Calculated properties

r2SCAN run on amorphous Ga-Zn oxide (Ga:Zn = 1:5), Zn atom (neighbours O at 1.94, 1.96 and 1.99 Å; H at 1.75 Å; nearest metal Zn at 2.77 Å; 1.75 Å from the defect) at interstitial H (charge 0; as H on metal; nearest metals Zn at 1.7 Å, Zn at 1.7 Å, Zn at 2.4 Å, Ga at 3.0 Å and Ga at 3.3 Å) (remark: a learned potential made the glass; the isotropic part lacks core polarization; this form is never the stable one in HSE06) finished: isotropic ⁶⁷Zn hyperfine coupling constant = -13.3 MHz, principal value of A(⁶⁷Zn) with the smallest magnitude = 2.1 MHz, ⁶⁷Zn hyperfine principal value (intermediate in magnitude) = -17.2 MHz, ⁶⁷Zn HFC tensor principal value of greatest magnitude = -24.8 MHz
HSE06 on r2SCAN geometries run on amorphous In-Zn-O with In:Zn = 1:3, Zn atom (neighbours O at 1.91, 1.95 and 1.96 Å; nearest metal Zn at 2.84 Å; 2.03 Å from the defect) at an O vacancy (charge +1; the missing O was bonded to 1 In and 3 Zn; nearest metals Zn at 1.9 Å, Zn at 2.0 Å, Zn at 2.1 Å, In at 2.2 Å and Zn at 3.1 Å) (remark: not checked against measurements; a learned potential made the glass; it may ionize in a larger cell; the isotropic part lacks core polarization; this form is never the stable one in HSE06) finished: isotropic ⁶⁷Zn hyperfine coupling constant = 68.1 MHz, principal value of A(⁶⁷Zn) with the smallest magnitude = 60.8 MHz, ⁶⁷Zn hyperfine principal value (intermediate in magnitude) = 64.1 MHz, ⁶⁷Zn HFC tensor principal value of greatest magnitude = 79.3 MHz
HSE06 on r2SCAN geometries run on a-In–Ga–Zn–O with cation ratio In:Ga:Zn = 1:2:1, Zn atom (neighbours O at 1.86, 1.87 and 1.94 Å; nearest metal Zn at 2.78 Å; 2.64 Å from the defect) at interstitial H (charge 0; as H on metal; nearest metals Zn at 1.7 Å, Zn at 2.6 Å, Ga at 2.9 Å, Ga at 3.2 Å and Zn at 3.3 Å) (remark: a learned potential made the glass; the structure isn't a minimum in HSE06; the isotropic part lacks core polarization; this form is never the stable one in HSE06) finished: isotropic ⁶⁷Zn hyperfine coupling constant = -16.3 MHz, principal value of A(⁶⁷Zn) with the smallest magnitude = -16.0 MHz, ⁶⁷Zn hyperfine principal value (intermediate in magnitude) = -16.2 MHz, ⁶⁷Zn HFC tensor principal value of greatest magnitude = -16.8 MHz
HSE06 on r2SCAN geometries run on amorphous In-Zn-O with In:Zn = 1:5, Zn atom (neighbours O at 1.92, 1.96, 2.05 and 2.11 Å; H at 2.23 Å; nearest metal Zn at 2.97 Å; 2.23 Å from the defect) at interstitial H (charge 0; as H on metal; nearest metals Zn at 1.7 Å, Zn at 2.2 Å, Zn at 2.6 Å, In at 2.6 Å and Zn at 2.6 Å) (remark: a learned potential made the glass; the isotropic part lacks core polarization; this form is never the stable one in HSE06) finished: isotropic ⁶⁷Zn hyperfine coupling constant = -19.4 MHz, principal value of A(⁶⁷Zn) with the smallest magnitude = -18.3 MHz, ⁶⁷Zn hyperfine principal value (intermediate in magnitude) = -18.8 MHz, ⁶⁷Zn HFC tensor principal value of greatest magnitude = -21.1 MHz
HSE06 on r2SCAN geometries run on low-density non-crystalline InGaZnO4 (mass density 4.75 g/cm³), Zn atom (neighbours O at 1.93, 1.95, 2.01 and 2.03 Å; nearest metal Zn at 2.81 Å; 2.49 Å from the defect) at an O vacancy (charge +1; the missing O was bonded to 2 In and 1 Ga; nearest metals In at 1.6 Å, Ga at 1.9 Å, Zn at 2.5 Å, In at 2.8 Å and Ga at 3.0 Å) (remark: not checked against measurements; a learned potential made the glass; the isotropic part lacks core polarization; this form is never the stable one in HSE06) finished: isotropic ⁶⁷Zn hyperfine coupling constant = -12.5 MHz, principal value of A(⁶⁷Zn) with the smallest magnitude = -10.6 MHz, ⁶⁷Zn hyperfine principal value (intermediate in magnitude) = -12.5 MHz, ⁶⁷Zn HFC tensor principal value of greatest magnitude = -14.4 MHz
LAK on r2SCAN geometries run on amorphous In-Ga-Zn oxide (In:Ga:Zn = 1:1:4), Zn atom (neighbours O at 1.93, 2.01 and 2.02 Å; H at 1.68 and 1.99 Å; nearest metal Zn at 2.65 Å; 1.68 Å from the defect) at an O vacancy holding two H (charge +1; as two H on metals; the missing O was bonded to 1 In and 3 Zn; nearest metals Zn at 1.8 Å, Zn at 1.9 Å, Zn at 2.1 Å, In at 2.6 Å and Ga at 3.2 Å) (remark: a learned potential made the glass; the isotropic part lacks core polarization; this form is never the stable one in HSE06) finished: isotropic ⁶⁷Zn hyperfine coupling constant = 0.3 MHz, principal value of A(⁶⁷Zn) with the smallest magnitude = 0.5 MHz, ⁶⁷Zn hyperfine principal value (intermediate in magnitude) = -12.0 MHz, ⁶⁷Zn HFC tensor principal value of greatest magnitude = 12.2 MHz
r2SCAN run on amorphous Ga-Zn oxide (Ga:Zn = 1:2), Zn atom (neighbours O at 1.93, 1.95, 1.98 and 2.16 Å; H at 1.85 Å; nearest metal Zn at 2.77 Å; 1.85 Å from the defect) at interstitial H (charge 0; as H on metal; nearest metals Zn at 1.9 Å, Zn at 1.9 Å, Zn at 2.8 Å, Ga at 2.9 Å and Ga at 3.4 Å) (remark: a learned potential made the glass; the structure isn't a minimum in HSE06; the isotropic part lacks core polarization; this form is never the stable one in HSE06) finished: isotropic ⁶⁷Zn hyperfine coupling constant = -48.0 MHz, principal value of A(⁶⁷Zn) with the smallest magnitude = -35.0 MHz, ⁶⁷Zn hyperfine principal value (intermediate in magnitude) = -47.6 MHz, ⁶⁷Zn HFC tensor principal value of greatest magnitude = -61.5 MHz
HSE06 on r2SCAN geometries run on a-In–Ga–Zn–O with cation ratio In:Ga:Zn = 1:3:6, Zn atom (neighbours O at 1.93, 1.95 and 2.09 Å; nearest metal Ga at 2.68 Å; 4.52 Å from the defect) at an O vacancy holding one H (charge 0; as H on metal; the missing O was bonded to 1 Ga and 3 Zn; nearest metals Ga at 1.8 Å, Zn at 2.0 Å, Zn at 2.0 Å, Zn at 2.6 Å and In at 3.3 Å) (remark: not checked against measurements; a learned potential made the glass; the isotropic part lacks core polarization; this form is never the stable one in HSE06) finished: isotropic ⁶⁷Zn hyperfine coupling constant = 56.3 MHz, principal value of A(⁶⁷Zn) with the smallest magnitude = 44.0 MHz, ⁶⁷Zn hyperfine principal value (intermediate in magnitude) = 53.3 MHz, ⁶⁷Zn HFC tensor principal value of greatest magnitude = 71.6 MHz
r2SCAN run on amorphous Ga-Zn-O with Ga:Zn = 1:1, Zn atom (neighbours O at 1.93, 2.03 and 2.09 Å; nearest metal Zn at 2.76 Å; 1.88 Å from the defect) with the most spin in its sphere at an O vacancy (charge +1; the missing O was bonded to 4 Zn; nearest metals Zn at 1.9 Å, Zn at 1.9 Å, Zn at 2.1 Å, Zn at 2.8 Å and Ga at 3.3 Å) (remark: not checked against measurements; a learned potential made the glass; the isotropic part lacks core polarization; this form is never the stable one in HSE06) finished: isotropic ⁶⁷Zn hyperfine coupling constant = 323 MHz, principal value of A(⁶⁷Zn) with the smallest magnitude = 312 MHz, ⁶⁷Zn hyperfine principal value (intermediate in magnitude) = 317 MHz, ⁶⁷Zn HFC tensor principal value of greatest magnitude = 339 MHz
HSE06 on r2SCAN geometries run on amorphous Ga-Zn oxide (Ga:Zn = 5:1), Zn atom (neighbours O at 1.92, 1.94 and 1.97 Å; nearest metal Ga at 3.10 Å; 4.38 Å from the defect) at an O vacancy (charge +1; the missing O was bonded to 3 Ga and 1 Zn; nearest metals Ga at 1.6 Å, Zn at 2.2 Å, Ga at 2.5 Å, Ga at 2.5 Å and Ga at 3.2 Å) (remark: not checked against measurements; a learned potential made the glass; the isotropic part lacks core polarization; this form is never the stable one in HSE06) finished: isotropic ⁶⁷Zn hyperfine coupling constant = 33.5 MHz, principal value of A(⁶⁷Zn) with the smallest magnitude = 32.3 MHz, ⁶⁷Zn hyperfine principal value (intermediate in magnitude) = 32.8 MHz, ⁶⁷Zn HFC tensor principal value of greatest magnitude = 35.4 MHz
LAK on r2SCAN geometries run on amorphous Ga-Zn oxide (Ga:Zn = 2:1), Zn atom (neighbours O at 1.95, 1.96, 1.97, 2.11 and 2.50 Å; nearest metal Zn at 2.90 Å; 4.11 Å from the defect) at an O vacancy (charge +1; the missing O was bonded to 2 Ga and 2 Zn; nearest metals Ga at 1.8 Å, Zn at 2.1 Å, Ga at 2.4 Å, Zn at 2.5 Å and Ga at 3.4 Å) (remark: not checked against measurements; a learned potential made the glass; the isotropic part lacks core polarization; this form is never the stable one in HSE06) finished: isotropic ⁶⁷Zn hyperfine coupling constant = 14.1 MHz, principal value of A(⁶⁷Zn) with the smallest magnitude = 13.3 MHz, ⁶⁷Zn hyperfine principal value (intermediate in magnitude) = 13.5 MHz, ⁶⁷Zn HFC tensor principal value of greatest magnitude = 15.6 MHz
r2SCAN run on a-In–Ga–Zn–O with cation ratio In:Ga:Zn = 1:1:2, Zn atom (neighbours O at 1.92, 1.97, 2.05 and 2.05 Å; H at 1.70 Å; nearest metal In at 2.91 Å; 1.7 Å from the defect) at interstitial H (charge 0; as H on metal; nearest metals Zn at 1.7 Å, Ga at 2.0 Å, Zn at 2.3 Å, Ga at 2.5 Å and Ga at 3.4 Å) (remark: a learned potential made the glass; the structure isn't a minimum in HSE06; the isotropic part lacks core polarization; this form is never the stable one in HSE06) finished: isotropic ⁶⁷Zn hyperfine coupling constant = -45.8 MHz, principal value of A(⁶⁷Zn) with the smallest magnitude = -30.2 MHz, ⁶⁷Zn hyperfine principal value (intermediate in magnitude) = -43.7 MHz, ⁶⁷Zn HFC tensor principal value of greatest magnitude = -63.5 MHz
LAK on r2SCAN geometries run on amorphous In-Zn-O with In:Zn = 1:2, Zn atom (neighbours O at 1.91, 2.00, 2.10 and 2.11 Å; H at 1.80 Å; nearest metal In at 3.05 Å; 1.8 Å from the defect) at interstitial H (charge 0; as H on metal; nearest metals Zn at 1.7 Å, Zn at 1.8 Å, Zn at 2.5 Å, Zn at 3.1 Å and In at 3.3 Å) (remark: a learned potential made the glass; the structure isn't a minimum in HSE06; the isotropic part lacks core polarization; this form is never the stable one in HSE06) finished: isotropic ⁶⁷Zn hyperfine coupling constant = -35.2 MHz, principal value of A(⁶⁷Zn) with the smallest magnitude = -25.4 MHz, ⁶⁷Zn hyperfine principal value (intermediate in magnitude) = -31.4 MHz, ⁶⁷Zn HFC tensor principal value of greatest magnitude = -48.7 MHz
r2SCAN run on amorphous In-Ga-Zn oxide (In:Ga:Zn = 5:1:3), Zn atom (neighbours O at 1.95, 1.98, 2.00 and 2.01 Å; H at 1.79 Å; nearest metal Ga at 2.84 Å; 1.79 Å from the defect) at interstitial H (charge 0; as H on metal; nearest metals Zn at 1.8 Å, In at 2.0 Å, In at 2.7 Å, Zn at 2.9 Å and Zn at 3.6 Å) (remark: a learned potential made the glass; the structure isn't a minimum in HSE06; the isotropic part lacks core polarization; this form is never the stable one in HSE06) finished: isotropic ⁶⁷Zn hyperfine coupling constant = -52.2 MHz, principal value of A(⁶⁷Zn) with the smallest magnitude = -39.1 MHz, ⁶⁷Zn hyperfine principal value (intermediate in magnitude) = -48.0 MHz, ⁶⁷Zn HFC tensor principal value of greatest magnitude = -69.6 MHz
HSE06 on r2SCAN geometries run on a-In–Ga–Zn–O with cation ratio In:Ga:Zn = 3:2:1, Zn atom (neighbours O at 1.97, 2.00, 2.02, 2.08 and 2.10 Å; nearest metal Ga at 2.96 Å; 7.36 Å from the defect) at interstitial H (charge 0; as H on metal; nearest metals Ga at 1.8 Å, In at 2.0 Å, Zn at 2.4 Å, In at 2.5 Å and Ga at 2.8 Å) (remark: a learned potential made the glass; the structure isn't a minimum in HSE06; the isotropic part lacks core polarization; this form is never the stable one in HSE06) finished: isotropic ⁶⁷Zn hyperfine coupling constant = -44.0 MHz, principal value of A(⁶⁷Zn) with the smallest magnitude = -36.5 MHz, ⁶⁷Zn hyperfine principal value (intermediate in magnitude) = -37.2 MHz, ⁶⁷Zn HFC tensor principal value of greatest magnitude = -58.3 MHz
HSE06 on r2SCAN geometries run on a-In–Ga–Zn–O with cation ratio In:Ga:Zn = 2:1:3, Zn atom (neighbours O at 1.89, 1.99, 2.02 and 2.04 Å; nearest metal In at 3.03 Å; 5.02 Å from the defect) at an O vacancy holding one H (charge 0; as H on metal; the missing O was bonded to 2 In and 2 Zn; nearest metals Zn at 1.9 Å, In at 2.0 Å, Zn at 2.0 Å, In at 2.5 Å and In at 3.5 Å) (remark: not checked against measurements; a learned potential made the glass; it may ionize in a larger cell; the isotropic part lacks core polarization; this form is never the stable one in HSE06) finished: isotropic ⁶⁷Zn hyperfine coupling constant = 25.6 MHz, principal value of A(⁶⁷Zn) with the smallest magnitude = 24.7 MHz, ⁶⁷Zn hyperfine principal value (intermediate in magnitude) = 24.9 MHz, ⁶⁷Zn HFC tensor principal value of greatest magnitude = 27.3 MHz
HSE06 on r2SCAN geometries run on a-In–Ga–Zn–O with cation ratio In:Ga:Zn = 1:3:2, Zn atom (neighbours O at 1.93, 2.03, 2.03 and 2.05 Å; nearest metal Ga at 2.73 Å; 4.69 Å from the defect) at an O vacancy (charge +1; the missing O was bonded to 1 In, 1 Ga and 2 Zn; nearest metals Ga at 1.6 Å, Zn at 1.8 Å, In at 2.6 Å, Zn at 2.8 Å and Ga at 3.4 Å) (remark: not checked against measurements; a learned potential made the glass; the isotropic part lacks core polarization; this form is never the stable one in HSE06) finished: isotropic ⁶⁷Zn hyperfine coupling constant = 10.7 MHz, principal value of A(⁶⁷Zn) with the smallest magnitude = 9.8 MHz, ⁶⁷Zn hyperfine principal value (intermediate in magnitude) = 10.1 MHz, ⁶⁷Zn HFC tensor principal value of greatest magnitude = 12.2 MHz
LAK on r2SCAN geometries run on amorphous In-Ga-Zn oxide (In:Ga:Zn = 5:1:6), Zn atom (neighbours O at 1.92, 1.97 and 1.98 Å; nearest metal Zn at 2.87 Å; 1.93 Å from the defect) at an O vacancy (charge +1; the missing O was bonded to 1 In and 2 Zn; nearest metals Zn at 1.9 Å, Zn at 1.9 Å, In at 2.3 Å, Zn at 2.8 Å and Zn at 3.1 Å) (remark: not checked against measurements; a learned potential made the glass; it may ionize in a larger cell; the isotropic part lacks core polarization; this form is never the stable one in HSE06) finished: isotropic ⁶⁷Zn hyperfine coupling constant = 157 MHz, principal value of A(⁶⁷Zn) with the smallest magnitude = 147 MHz, ⁶⁷Zn hyperfine principal value (intermediate in magnitude) = 150 MHz, ⁶⁷Zn HFC tensor principal value of greatest magnitude = 173 MHz
LAK on r2SCAN geometries run on amorphous In-Zn-O with In:Zn = 1:1, Zn atom (neighbours O at 1.89, 1.96, 2.05 and 2.11 Å; H at 1.77 Å; nearest metal In at 3.01 Å; 1.77 Å from the defect) at an O vacancy holding two H (charge +1; as two H on metals; the missing O was bonded to 2 In and 1 Zn; nearest metals Zn at 1.8 Å, In at 2.1 Å, In at 2.2 Å, In at 3.2 Å and In at 3.4 Å) (remark: a learned potential made the glass; the structure isn't a minimum in HSE06; the isotropic part lacks core polarization; this form is never the stable one in HSE06) finished: isotropic ⁶⁷Zn hyperfine coupling constant = -40.0 MHz, principal value of A(⁶⁷Zn) with the smallest magnitude = -20.2 MHz, ⁶⁷Zn hyperfine principal value (intermediate in magnitude) = -47.1 MHz, ⁶⁷Zn HFC tensor principal value of greatest magnitude = -52.5 MHz